HSE predicts that hexagonal AlPtZr [P-62m] has a calculated band-gap energy of 0.00 eV.